Calculated properties

With r2SCAN+U+rVV10, we obtain for TiSO₄ (Fmm2, no. 42) a volume of 16 Å^3/atom. Calculations on Sr3As2 (Pnma) with r2SCAN yield a volume of 32 Å^3/atom.